First-principles data

Calculations on Nb2Si2V in P4/mbm with DFT (PBEsol) yield a B_0 of 205 GPa.